DFT results

## MgO in Fm-3m, Al on Mg's site next to Ga on Mg's site, charge 0
DFT (r2SCAN) results
Bader atomic charge at a single Mg site (distance to defect centre: 4.5 Å): 1.68 e
Bader atomic charge at a single Mg site (distance to defect centre: 5.4 Å): 1.67 e